YInN2 (space group R-3m), (10-14) surface | DFT-r2SCAN | surface energy σ: 1.02 J/m²
CuAgO2 (space group I41/a), temperature: 600, bands: hse06, carriers: holes, doping: 19 | AMSET without the carriers' screening of phonons (r2SCAN's bands fitted to HSE06's, with spin-orbit coupling) | ratio of POP to total scattering rate for holes in the pristine crystal at T = 600 K: 72 % | Fröhlich scattering rate for holes in the pristine material at 600 K: 53.7 per ps | p-type Seebeck coefficient S (10¹⁹ cm⁻³, 600 K, AMSET): 591 μV K⁻¹
BPH4 (space group Amm2) | r2SCAN+rVV10 | density: 1.27 g cm⁻³ | formation energy ΔE_cp relative to the most competing phases: 7 meV per atom | cohesive energy (E_coh): 3.36 eV per atom
MnAgSe2 (space group I-42d) | DFT-r2SCAN | mean atomic volume: 25.0 Å³ per atom
NiBaO3 (space group Pn-3), (100)-oriented surface, spin-unpolarized | DFT-r2SCAN (remark: may be polar) | surface energy σ: 0.71 J/m²
Pd2Be17 (space group P-6m2), (0001) surface | DFT-r2SCAN | surface energy σ: 1.87 J/m²
InSb2Se2S2Cl (space group C2/m) | DFT-HSE06 | theoretical E_g: 1.88 eV
Ca2Cu9Zn8 (space group R-3m), spin-orbit: if heavy | phonons alone in r2SCAN, at 300 K | phonon-limited electrical resistivity at 300 K: 16.55 micro-ohm cm | electron λ_mfp (300 K, r2SCAN, any SOC correction applied): 8.1 nm
VF2 (space group Pa-3) | DFT-r2SCAN | G-modulus: 49 GPa | elastic modulus: 129 GPa
GaKSb4 (space group Pnma), temperature: 600, bands: hse06, carriers: electrons, doping: 19 | strained cells' levels (r2SCAN, without spin-orbit coupling) | conduction-band deformation potential: 3.9 eV
Pb3AsF3 (space group P3m1) | rev-vdW-DF2 | density: 7.89 g cm⁻³ | formation energy ΔE_cp relative to the most competing phases: 75 meV per atom
GaLa2N3 (space group C2/c) | Boltzmann equation in r2SCAN | r2SCAN BTE coherent share of κ_lat at 300 K: 16.08 % | ratio of κ_L in the most conductive direction to that in the least conductive at 300 K (Boltzmann transport, r²SCAN): 1.06 | κ_lat along the lowest-conductivity axis (T = 300 K, r²SCAN): 2.60 W/m-K | mean fractional phonon linewidth at T = 300 K from r²SCAN Boltzmann transport calculations: 2.83 % | orientation-averaged phonon thermal conductivity at 300 K from r²SCAN Boltzmann transport calculations: 2.73 W/m-K
AlBO3 (space group C2/c) | DFT-r2SCAN | r2SCAN electronic dielectric constant: 3.08
ScGdN2 (space group R-3m) | DFT-r2SCAN | E_f: -1.90 eV per atom
Be10O7N2 (space group R3m), (11-20)-oriented surface | DFT-r2SCAN | surface energy σ: 1.59 J/m²
C2H6B2F2 (space group P-1) | r2SCAN+D4 | net magnetization: 0.00 μ_B/atom